* clean m-ZrO2(-111) surface with an adsorbed W_6 cluster, lowest total energy among the structures sampled, no cluster-surface reaction: HSE06+D3(BJ)//r2SCAN+rVV10 (remark: the same calculation in r2SCAN+rVV10 missed its lab check; rests on an intact structure that is metastable against reacting with the surface) cluster binding energy per atom vs. separated adatoms on the surface (positive = bound) 2.91 eV, per-atom atomization energy of the supported cluster, to free atoms and the bare surface 5.35 eV, energy to split into supported clusters of 4 and 2 atoms 4.19 eV
* cluster of 2 Bi atoms on Si(111) with each top Si atom bonded to one CH3, lowest total energy among the structures sampled, no cluster-surface reaction: PBEsol (remark: the same calculation in r2SCAN+rVV10 missed its lab check) cluster binding energy per atom vs. separated adatoms on the surface (positive = bound) 1.52 eV, E_(N−1) + E_1 − E_N (adsorbed clusters and isolated adatom) 3.05 eV, per-atom atomization energy of the supported cluster, to free atoms and the bare surface 1.58 eV
* 2-atom cluster of magnesium on an α-cristobalite SiO2(101) slab terminated with 4.9 single silanols nm⁻², lowest total energy among the structures sampled, no cluster-surface reaction: r2SCAN+rVV10 (remark: this method missed its lab check) cluster binding energy per atom vs. separated adatoms on the surface (positive = bound) 0.10 eV, E_(N−1) + E_1 − E_N (adsorbed clusters and isolated adatom) 0.20 eV, energy per atom relative to the bulk metal 1.52 eV, per-atom atomization energy of the supported cluster, to free atoms and the bare surface 0.29 eV
* a 5-atom Pt cluster on bare RuO2(110), lowest form found, unreacted with the surface: RPBE (remark: the same calculation in r2SCAN+rVV10 missed its lab check; the slab's magnetism may be an artefact) cluster binding energy per atom vs. separated adatoms on the surface (positive = bound) 1.18 eV, E_(N−1) + E_1 − E_N (adsorbed clusters and isolated adatom) 1.89 eV, energy per atom relative to the bulk metal 1.04 eV, per-atom atomization energy of the supported cluster, to free atoms and the bare surface 3.79 eV, energy to split into supported clusters of 3 and 2 atoms 2.36 eV
* a 6-atom Sn cluster on Pt(111), lowest form found, unreacted with the surface: r2SCAN+rVV10 (remark: this method missed its lab check; a larger cell may hold a lower, longer shape; the program warned about an electronic state) cluster binding energy per atom vs. separated adatoms on the surface (positive = bound) -0.43 eV, E_(N−1) + E_1 − E_N (adsorbed clusters and isolated adatom) -1.13 eV, per-atom atomization energy of the supported cluster, to free atoms and the bare surface 5.01 eV, energy to split into supported clusters of 4 and 2 atoms -1.35 eV, energy to split into supported clusters of 3 and 3 atoms -1.45 eV
* 2-atom Fe nucleus on a Ta(110) substrate, lowest total energy among the structures sampled, no cluster-surface reaction: r2SCAN+rVV10 (remark: this method missed its lab check) cluster binding energy per atom vs. separated adatoms on the surface (positive = bound) 0.08 eV, E_(N−1) + E_1 − E_N (adsorbed clusters and isolated adatom) 0.16 eV, energy per atom relative to the bulk metal 0.44 eV, per-atom atomization energy of the supported cluster, to free atoms and the bare surface 4.44 eV
* a 6-atom Pd cluster on a free monolayer of MoS2, with one top S in 16 missing, lowest form found, unreacted with the surface: HSE06+D3(BJ)//r2SCAN+rVV10 (remark: the same calculation in r2SCAN+rVV10 missed its lab check; each separated part has a vacancy of its own) cluster binding energy per atom vs. separated adatoms on the surface (positive = bound) -1.35 eV, energy to split into supported clusters of 4 and 2 atoms -0.79 eV
* 5-atom aluminum cluster on the bare (110) surface of rutile TiO2, lowest total energy among the structures sampled, no cluster-surface reaction: r2SCAN+rVV10 (remark: this method missed its lab check; an atom lies within the surface; the lowest form lies wholly beneath the top layer; the intact adatom is only metastable; depends on the slab's thickness) cluster binding energy per atom vs. separated adatoms on the surface (positive = bound) -0.43 eV, E_(N−1) + E_1 − E_N (adsorbed clusters and isolated adatom) -0.72 eV
* a 2-atom Mn cluster on bare ZrN(100), lowest form found, unreacted with the surface: PBEsol (remark: the same calculation in r2SCAN+rVV10 missed its lab check) cluster binding energy per atom vs. separated adatoms on the surface (positive = bound) 0.51 eV, E_(N−1) + E_1 − E_N (adsorbed clusters and isolated adatom) 1.01 eV, per-atom atomization energy of the supported cluster, to free atoms and the bare surface 2.81 eV
* 6-atom W cluster on the bare IrO2(110) surface, lowest total energy among the structures sampled, no cluster-surface reaction: r2SCAN+rVV10 (remark: this method missed its lab check; may include a change of the surface itself; a larger cell may hold a lower, longer shape; rests on an intact structure that is metastable against reacting with the surface; the thin slab distorts) cluster binding energy per atom vs. separated adatoms on the surface (positive = bound) 0.28 eV, E_(N−1) + E_1 − E_N (adsorbed clusters and isolated adatom) -0.16 eV, energy per atom relative to the bulk metal 1.20 eV, per-atom atomization energy of the supported cluster, to free atoms and the bare surface 7.16 eV, energy to split into supported clusters of 4 and 2 atoms -0.35 eV, energy to split into supported clusters of 3 and 3 atoms 0.06 eV
* a 4-atom Fe cluster on bare MgO(100), lowest form found, unreacted with the surface: rev-vdW-DF2 (remark: the same calculation in r2SCAN+rVV10 missed its lab check; a larger cell may hold a lower, longer shape) cluster binding energy per atom vs. separated adatoms on the surface (positive = bound) 1.36 eV, E_(N−1) + E_1 − E_N (adsorbed clusters and isolated adatom) 2.29 eV, energy per atom relative to the bulk metal 2.23 eV, per-atom atomization energy of the supported cluster, to free atoms and the bare surface 2.81 eV, energy to split into supported clusters of 2 and 2 atoms 2.58 eV
* 3-atom Pd cluster on bare β-Si3N4(0001), lowest total energy among the structures sampled, no cluster-surface reaction: rev-vdW-DF2 (remark: the same calculation in r2SCAN+rVV10 missed its lab check; the surface is metastable, as it has a lower form) cluster binding energy per atom vs. separated adatoms on the surface (positive = bound) 0.03 eV, E_(N−1) + E_1 − E_N (adsorbed clusters and isolated adatom) 0.04 eV, energy per atom relative to the bulk metal -0.05 eV, per-atom atomization energy of the supported cluster, to free atoms and the bare surface 4.08 eV
* a 6-atom Bi cluster on monolayer 1T-PtSe2, lowest form found, unreacted with the surface: HSE06+D3(BJ)//r2SCAN+rVV10 (remark: the same calculation in r2SCAN+rVV10 missed its lab check) cluster binding energy per atom vs. separated adatoms on the surface (positive = bound) 1.55 eV, per-atom atomization energy of the supported cluster, to free atoms and the bare surface 2.40 eV, energy to split into supported clusters of 4 and 2 atoms 1.28 eV
* 4-atom Mn nucleus on an Ag(111) substrate, lowest total energy among the structures sampled, no cluster-surface reaction: PBEsol (remark: the same calculation in r2SCAN+rVV10 missed its lab check) cluster binding energy per atom vs. separated adatoms on the surface (positive = bound) 0.48 eV, E_(N−1) + E_1 − E_N (adsorbed clusters and isolated adatom) 0.80 eV, per-atom atomization energy of the supported cluster, to free atoms and the bare surface 2.79 eV, energy to split into supported clusters of 2 and 2 atoms 1.48 eV
* Mg_2 on bare Ge(100)-p(2×2) with tilted (buckled) dimers, lowest total energy among the structures sampled, no cluster-surface reaction: PBEsol (remark: the same calculation in r2SCAN+rVV10 missed its lab check; may include a change of the surface itself; the flat form may be barely stable, or a saddle; the flat form isn't level) cluster binding energy per atom vs. separated adatoms on the surface (positive = bound) 0.01 eV, E_(N−1) + E_1 − E_N (adsorbed clusters and isolated adatom) 0.03 eV, energy per atom relative to the bulk metal -0.08 eV, per-atom atomization energy of the supported cluster, to free atoms and the bare surface 1.80 eV
* 5-atom Pd cluster on the bare TaC(100) surface, lowest total energy among the structures sampled, no cluster-surface reaction: r2SCAN+rVV10 (remark: this method missed its lab check) cluster binding energy per atom vs. separated adatoms on the surface (positive = bound) 0.51 eV, E_(N−1) + E_1 − E_N (adsorbed clusters and isolated adatom) 0.58 eV, per-atom atomization energy of the supported cluster, to free atoms and the bare surface 4.14 eV, energy to split into supported clusters of 3 and 2 atoms 0.82 eV